Computed values

When RuPt2 (Cmcm) is calculated with PBEsol, the EPC constant λ is 0.613 and the average distance an electron travels between collisions at 300 K is 3.022 nm.
We ran r2SCAN on TiIr (Cmmm) and found that its EPC constant λ is 0.506 and its average distance an electron travels between collisions at 300 K is 5.409 nm.
We ran r2SCAN on Pt2IrZn (Cmmm) (on the lattice of Pt2NiZn) and found that its EPC constant λ is 0.404 and its average distance an electron travels between collisions at 300 K is 7.700 nm.
We ran PBEsol on CuSe2 (Pnnm) and found that its EPC constant λ is 0.485 and its average distance an electron travels between collisions at 300 K is 5.500 nm.
We ran PBEsol on NbVTa2 (Fm-3m) (on the lattice of NbVMo2) and found that its EPC constant λ is 1.039 and its average distance an electron travels between collisions at 300 K is 3.017 nm.
We ran r2SCAN on V7Ge (Pm-3) and found that its EPC constant λ is 0.657 and its average distance an electron travels between collisions at 300 K is 1.712 nm.
When C54-TiSi2 (-1.2% uniaxial strain along [001]) is calculated with r2SCAN, the EPC constant λ is 0.293 and the average distance an electron travels between collisions at 300 K is 12.62 nm.
When Ti2MoSi (Ama2) is calculated with r2SCAN (remark: doubtful), the EPC constant λ is 0.896 and the average distance an electron travels between collisions at 300 K is 1.279 nm.
We ran r2SCAN on Hf3TiCN3 (Immm) and found that its EPC constant λ is 0.601 and its average distance an electron travels between collisions at 300 K is 5.457 nm.
We ran PBEsol on Ca2Li3Ga (Cm) (on the lattice of Ca2Au3Ga) and found that its EPC constant λ is 0.775 and its average distance an electron travels between collisions at 300 K is 2.369 nm.
When VMoP2 (Pmm2) (3 + 3 superlattice) is calculated with r2SCAN, the EPC constant λ is 0.317 and the average distance an electron travels between collisions at 300 K is 5.400 nm.
We ran PBEsol on rutile RuO2 (+2.25% shear strain between [100] and [001]) and found that its EPC constant λ is 0.878 and its average distance an electron travels between collisions at 300 K is 4.345 nm.